Crystal & Symmetry & Case & Method & Remark & Migration barrier within the (001) plane [eV] & Upper bound on the 3D migration barrier [eV] & Formation energy of the highest transition state for Ti migration, referenced to bulk Ti [eV] \\
\hline
WC & P-6m2 & Ti migration by the interstitial mechanism & RPBE on r2SCAN geometries & not checked against measurements & 1.71 & 2.60 & 11.06 \\